DFT results

| formula | space group | system | theory | remark | result |
|---|---|---|---|---|---|
| clean (100) surface of TiN | - | Cl atom (in Cl3Si; bonded to Si; one of 2 alike) of the adsorbed product of the step Si2Cl6 → SiCl3* + SiCl3* (SiCl3 = trichlorosilyl), surface coverage 0.86 nm⁻² | r²SCAN ΔSCF on r²SCAN+rVV10 geometries | not checked against measurements; the product may have lower forms; a charge-transfer final state, so the main line may lie higher | Cl 2p3/2 binding energy shift relative to Cl bonded to Si in gas-phase Si2Cl6 (work function of the adsorbate-free surface added) -3.83 eV; Cl 2p3/2 BE shift due to final-state effects, referenced to Cl bound to Si in Si2Cl6 vapor (WF of the adsorbate-free surface added to the BE) -1.73 eV |
| C2H4 adsorbed on Ir(100) | - | 1.19 nm² surface supercell | optB88-vdW//rev-vdW-DF2 | a forced packing, past saturation | mean adsorption energy per adsorbate at 7.6 per nm² (negative values mean binding) -0.73 eV |
| amorphous InGaZnO4 quenched at 270 K/ps | - | O atom (neighbours Ga at 1.82 Å (which has 4 O), Ga at 1.86 Å (4 O), Zn at 1.98 Å (5 O); 3.28 Å from the defect) at an O vacancy (charge 0; the missing O was bonded to 2 In and 2 Zn; nearest metals In at 1.4 Å, Zn at 2.0 Å, Zn at 2.0 Å, Zn at 3.3 Å and Ga at 3.3 Å), smeared by 1 eV, energy axis anchored to the peak position measured for ZnO | r²SCAN with half a core hole | not checked against measurements; a learned potential made the glass; the structure isn't a minimum in HSE06; includes a lasting rearrangement of the glass | O K-edge absorption cross section at the 1st of 3 peaks 1.16 Mb; O K-edge XAS peak cross-section (peak 2 of 3) 0.46 Mb; photoabsorption cross-section σ at the 3rd of 3 O K-edge peaks 0.45 Mb |
| IrAl | Pm-3m | Mn migration by the vacancy mechanism, on Al's site, paired with a vacancy of Al | RPBE on r²SCAN geometries | not checked against measurements; activation energies built on it missed their lab check | migration barrier in all three dimensions 2.68 eV; maximum saddle-point energy of the dopant-moving jumps, with the lowest dopant–vacancy pair as zero 2.68 eV |
| ZrHfO4 | Pc | Rh dopant on a Hf site (Rh_Hf), N↑ − N↓ equivalent to 0 μB at q = -3 and 1 μB at q = -4, higher-lying local minimum at q = -3 | HISS | it has rearranged away from the named sites; a lower electronic state was found; one charge is never the lowest (negative U); the host also self-traps holes; such values missed their lab check | emission linewidth at 0 K for hole capture by the -4 charge state 0.50 eV |
| formation of Nb(SiCl2CH3)(CH3)2Cl2 from Nb(CH3)3Cl2 and SiCl2 via gas-phase insertion | - | - | PW6B95-D3(BJ)//ωB97X-D3(BJ) | the same calculation in ωB97M-V missed its lab check on transition metals' reaction enthalpies | enthalpy of reaction at 298 K -179.9 kJ mol⁻¹ |
| single interstitial Mo atom in a-TiSi2O6 | - | in the +3 charge state, mean over the most stable site of each cell | r2SCAN | this method missed its lab check; a learned potential made the glass | d_min(Mo–X), X = any neighbouring atom 1.99 Å |
| the gas-phase dissociative electron attachment e⁻ + SbCl2(NiPr2) → SbCl2⁻ + NiPr2 | - | - | B2GP-PLYP-D3(BJ)//ωB97X-D3(BJ) | not checked against measurements; a ground state's spin is unsure | thermochemical threshold at 0 K 0.65 eV |
| monoclinic HfO2 | P21/c | W on Hf's site next to a vacancy of O, on the O site with 4 Hf neighbours at a mean 2.20 Å, net spin 2 μB at charge +2 and 1 μB at charge +1, in a metastable form at charge +2 | HISS + one-dimensional multiphonon theory with HSE06 coupling | other routes probably dominate; such values missed their lab check badly, and real capture can be far faster | direct MPE electron capture cross section at room temperature (initial charge +2) 8.5e-21 cm² |
| zinc-blende GaAs | F-43m | Sn on Ga's site next to a vacancy of As, net spin 0 μB at charge 0 and 1 μB at charge -1 | HISS | the same atoms are lower as another defect | generalised configuration coordinate offset ΔQ between the 0 and -1 charge states 4.92 amu^½ Å; peak atomic displacement for the 0/-1 charge-state pair 0.54 Å |
| luzonite AlGa3As4 | P-43m | H at an interstitial site (H_i), alloy with ordered site occupancies | HSE06 | a lower state may be missing | (+/-) CTL above the VBM 0.90 eV; (+/-) CTL below the CBM 0.77 eV |
| cubic Y2O3 | - | N dopant on an O site neighboring a N dopant on an O site (N_O–N_O), charge +1, spin 1/2, about C2 symmetry, nucleus: N with 1 N at 1.38 Å and 3 Y at 2.27 to 2.48 Å, part of the defect and with the most spin, mean of 2 alike | HSE06 | - | ¹⁴N HFC principal value Aii (lowest in magnitude) -8.08 MHz; intermediate-magnitude principal value of the ¹⁴N hyperfine tensor -9.63 MHz; largest-magnitude principal value of the ¹⁴N hyperfine tensor 56.4 MHz; core-polarization contribution to the ¹⁴N isotropic hyperfine coupling constant -21.8 MHz |
| amorphous In-Ga-Zn-O (In:Ga:Zn = 10:1:1) | - | O atom (bonded to 2 In and 1 Ga at 1.83 to 2.19 Å), quenched sample no. 7, free of defects | r2SCAN | such values missed their lab check; a learned potential made the glass | electric quadrupole coupling constant C_Q of the O-17 nucleus 5.13 MHz; quadrupolar asymmetry parameter ηQ 0.69 |
| amorphous indium gallium oxide with an atomic In:Ga ratio of 1:1 | - | O atom (bonded to 2 In and 2 Ga; 3.58 Å from the defect) at an O vacancy (charge 0; the missing O was bonded to 3 In and 1 Ga; nearest metals Ga at 1.5 Å, In at 2.0 Å, In at 2.4 Å, In at 2.5 Å and Ga at 3.5 Å) | LAK on r²SCAN geometries | such values missed their lab check; a learned potential made the glass | electric quadrupole coupling constant C_Q of the O-17 nucleus -1.81 MHz |
| RuSi | Pm-3m | pure shear stress on the (123) plane in the [11-1] direction | PBEsol | - | shear force per unit deformed area at 1.4% shear strain 1.81 GPa; shear force per unit deformed area at 3.5% shear strain 4.66 GPa; shear force per unit deformed area at 7% shear strain 9.32 GPa; shear force per unit deformed area at 10.5% shear strain 13.4 GPa |
| Mo at the coincidence interface of Ru(0001) with N-terminated WC-type TaN(0001) | - | one solute atom per 1.01 nm², matched at 16:13 surface cells, rotated by 13.9°, TaN strained by 2.2% and 2.2% | PBEsol | the same calculation in r2SCAN missed its lab check; an idealized interface, with no sites tried inside the TaN; the fracture surfaces are metastable | ΔW_sep per solute atom (Rice-Wang), solute on the Ru fracture surface, negative for embrittlement 0.58 eV |